Simulation summary

| Crystal | Space group | System | Theory | Remark | Result |
|---|---|---|---|---|---|
| La2FeZnN | P4/mmm | - | r2SCAN + spin-orbit coupling | - | magneto-crystalline anisotropy energy density K_MCA 0.037 MJ/m³; magneto-crystalline anisotropy energy E_MCA 0.024 meV per magnetic atom |
| triclinic HgC3NH4Br2 | P-1 | - | r2SCAN+rVV10 | - | size of the Hg NMR quadrupolar coupling CQ 371 MHz; highest NQR transition frequency for Hg 188 MHz |
| Li4SnOsO6 | C2 | - | r²SCAN | - | electron effective mass mn* (density of states) 4.8 m₀; conduction band effective density of states Nc at 300 K 2.7e+20 cm^-3; energy of the next same-spin conduction band above the lowest conduction band 0.00 eV; energy separation to the opposite-spin conduction band minimum 1.65 eV; mh 9.7 m₀; valence-band density-of-states effective mass 10 m₀ |
| rhombohedral La4P2Se | R-3m | - | r2SCAN+rVV10 | - | total density of states (TDOS) at EF 0.44 per eV per atom; bare electronic specific heat coefficient γ 7.28 mJ/(mol K²) |
| monoclinic Cr3Pd2 | C2/m | - | r²SCAN | - | plasma frequency 3.46 eV; rms Fermi velocity ⟨v_F²⟩^(1/2) 3.38 ×10⁵ m/s; ρ0 × λ 15.3 ×10⁻¹⁶ Ω m²; lowest Drude plasma frequency 3.00 eV; maximum plasma frequency 3.67 eV; ρλ product along the best axis 13.3 ×10⁻¹⁶ Ω m² |
| rhombohedral Sb4Se3 | R-3m | - | r2SCAN + spin-orbit coupling | The undoped crystal's own electrons and holes change the coefficient by 10 μV/K or more up to 10²⁰ per cm³ at 300 K, up to 10²⁰ at 600 K and up to 10²⁰ at 900 K, and the second set's often at heavier doping and lower temperature too. Those values, of which some even have their sign reversed, hang on the overlap, and on giving electrons and holes the same relaxation time. r2SCAN can close a real gap. HSE06 gives these bands no gap | intrinsic σ/τ along c at 300 K 5.3 ×10¹⁸ per Ω m s; intrinsic σ/τ along c at 600 K 5.2 ×10¹⁸ per Ω m s; intrinsic σ/τ along c at 900 K 6.5 ×10¹⁸ per Ω m s |
| tetragonal VMnCo2 | P4/mmm | - | r2SCAN + spin-orbit coupling | - | magneto-crystalline anisotropy energy density K_MCA -0.0032 MJ/m³; magneto-crystalline anisotropy energy E_MCA -0.0002 meV per magnetic atom |
| rhombohedral HgCd4Te5 | R3m | electrons | HSE06 + spin-orbit coupling | - | maximum S²σ/τ at 300 K 1.0 ×10¹⁰ W/(m K² s); maximum S²σ/τ at 600 K 2.8 ×10¹⁰ W/(m K² s); maximum S²σ/τ at 900 K 5.0 ×10¹⁰ W/(m K² s) |
| a-Ti0.9Y0.1O1.19N0.51 on SiGe3 | - | - | r²SCAN | a learned potential made the glass; this method failed its lab check | insulator density 3.817 g/cm^3; electronic dielectric constant of the gate insulator 6.034 |
| orthorhombic GeRuS | Pmn21 | - | r2SCAN + spin-orbit coupling | The undoped crystal's own electrons and holes change the coefficient by 10 μV/K or more up to 10¹⁸ per cm³ at 600 K and up to 10¹⁹ at 900 K, and the second set's often at heavier doping and lower temperature too. Those values, of which some even have their sign reversed, hang on the gap, and on giving electrons and holes the same relaxation time. r2SCAN usually makes a gap too narrow | number density of carriers of each sign without doping at 300 K 6.7e+13 cm^-3 |
| orthorhombic CrNi4 | Immm | - | r²SCAN | - | mean atomic volume 11.0 Å^3/atom |
| orthorhombic-I ZrO2 | - | - | r²SCAN | - | polaron-renormalized electron effective mass 4.2 m₀ |
| Fm-3m BaO(100) on Pnma Ba3GeO(010) | - | - | r2SCAN+rVV10 with HSE06 band edges | - | valence band offset Ev(film) − Ev(substrate) -2.42 eV; conduction band offset Ec(film) − Ec(substrate) 0.23 eV |
| stibnite (Sb2S3) | - | holes | HSE06 + spin-orbit coupling | - | maximum S²σ/τ at 300 K 8.6 ×10¹⁰ W/(m K² s); maximum S²σ/τ at 600 K 23 ×10¹⁰ W/(m K² s); maximum S²σ/τ at 900 K 38 ×10¹⁰ W/(m K² s) |
| orthorhombic SnVF4 | Cmmm | - | r2SCAN + spin-orbit coupling | - | magneto-crystalline anisotropy energy density K_MCA 0.049 MJ/m³; magneto-crystalline anisotropy energy E_MCA 0.029 meV per magnetic atom |
| NZP-type CaHf4(PO4)6 | - | at a temperature of 300 K | r²SCAN | - | phonon frequency below which 90% of the heat is carried for a grain size of 100 nm 177 cm^-1 |
| amorphous Ta2O5 | - | interstitial Co, mean over sites | r²SCAN | the same calculation in HSE06 failed its lab check; a learned potential made the glass | (4+/3+) defect level above the top of the valence band 0.13 eV; (3+/2+) defect level above the top of the valence band 0.96 eV; (2+/+) defect level above the top of the valence band 2.95 eV; (+/0) defect level above the top of the valence band 3.71 eV; (4+/2+) defect level above the top of the valence band 0.55 eV |
| monoclinic Sr(IO3)2·H2O | C2/c | - | r²SCAN | - | polaron-renormalized electron effective mass 3.2 m₀ |
| hexagonal Ti3NiIr2Al3 | P-62m | - | r²SCAN | - | Ir-site Vzz 27.9 ×10²¹ V/m²; Ir quadrupolar asymmetry parameter ηQ 0.00; size of the Ir NMR quadrupolar coupling CQ 551 MHz; highest NQR transition frequency for Ir 276 MHz |
| LuNbO4 | C2/m | at 300 K | r²SCAN | - | lattice thermal conductivity (κl) along [100] 2.9 W m-1 K-1; κL along b 9.2 W m-1 K-1; LTC along the c-axis 2.8 W m-1 K-1 |
| TaCrPt2 | P4/mmm | - | r2SCAN + spin-orbit coupling | - | magneto-crystalline anisotropy energy density K_MCA 1.60 MJ/m³; magneto-crystalline anisotropy energy E_MCA 0.60 meV per magnetic atom; magnetocrystalline anisotropy field μ₀H_A 9.0 T; hardness parameter κ 3.16; theoretical maximum energy product 40 kJ/m³ |
| tetragonal SrIr4Si3 | P4/mmm | 193Ir Mössbauer spectrum | r²SCAN | - | ΔEQ(Ir) 0.93 mm/s; Ir-site Vzz 6.05 ×10²¹ V/m²; Ir quadrupolar asymmetry parameter ηQ 0.03 |
| MgZrIr | Pnma | - | r²SCAN | - | Ir-site Vzz 15.3 ×10²¹ V/m²; Ir quadrupolar asymmetry parameter ηQ 0.90; size of the Ir NMR quadrupolar coupling CQ 302 MHz; highest NQR transition frequency for Ir 170 MHz |
| SnxIr1−xO2 (x = 0.75) | P42/mnm | random alloy | r²SCAN | - | site-averaged size of the atomic-sphere spin moment on iridium 0.46 Bohr magnetons |
| trigonal SnAs4Se7 | P-3m1 | holes | r2SCAN + spin-orbit coupling | The undoped crystal's own electrons and holes change the coefficient by 10 μV/K or more up to 10¹⁸ per cm³ at 300 K, up to 10¹⁹ at 600 K and up to 10²⁰ at 900 K, and the second set's often at heavier doping and lower temperature too. Those values, of which some even have their sign reversed, hang on the gap, and on giving electrons and holes the same relaxation time. r2SCAN usually makes a gap too narrow. HSE06 gives these bands a gap of 0.42 eV | thermoelectric power (TEP) at 300 K with doping of 1e+21 per cubic centimetre 45 uV/K |
| tetragonal Pd9AuTe2 | P4/mmm | 197Au Mössbauer spectrum | r²SCAN | - | ΔEQ(Au) 0.62 mm/s; Au-site Vzz 5.80 ×10²¹ V/m²; Au quadrupolar asymmetry parameter ηQ 0.00 |
| monoclinic Bi2WO4(TeO3)2 | C2/c | electrons | r2SCAN + spin-orbit coupling | - | thermoelectric power (TEP) at 300 K with doping of 1e+21 per cubic centimetre -35 uV/K |
| BaErFe4O7 | C2 | - | r2SCAN+U shifted to the HSE06 gap | 4f levels left out | α_dir(589 nm) 15 per μm |
| hexagonal ScIr4B | P6/mmm | - | r²SCAN | - | B-site Vzz -0.51 ×10²¹ V/m²; size of the B NMR quadrupolar coupling CQ 0.499 MHz; highest NQR transition frequency for B 0.250 MHz |
| orthorhombic La3AgO | Cmcm | - | r2SCAN+rVV10 | - | ρλ along the worst axis 53.2 ×10⁻¹⁶ Ω m² |
| cubic Ir(111)/trigonal SrMg2Bi2(0001) contact | - | - | r2SCAN+rVV10 with HSE06 band edges | this method failed a lab check: a barrier's change between two metals on one substrate | φBp 0.34 eV |
| trigonal NbNiP8 | P-31c | - | r²SCAN | - | E_hull 16 meV/atom |